Computed values

| compound | symmetry | system | functional | result |
|---|---|---|---|---|
| orthorhombic BaSrMg5Ag5 | Pmmm | - | WC | density of states N(E) averaged over approximately EF ± 0.4 eV 0.516 states/eV per atom |
| CsTlTcFCl5 | P4mm | - | DFT-PBEsol | density of states N(E) averaged over approximately EF ± 0.4 eV 0.849 states/eV per atom; frequency of the highest optical mode at Γ in the computed cell 551.4 cm⁻¹; energy difference ΔE with respect to the Imm2 ordered configuration -11.43 meV atom⁻¹ |
| Ru4Rh2NiAl7 | C2/m | at 9 GPa | DFT-PBEsol | density of states N(E) averaged over approximately EF ± 0.4 eV 0.314 states/eV per atom |
| monoclinic SrCaRh2O6 | C2/m | - | DFT-PBEsol | density of states N(E) averaged over approximately EF ± 0.4 eV 0.511 states/eV per atom; electron spin polarization in an energy window around EF -12.83 %; maximum site-projected spin moment 0.431 Bohr magnetons |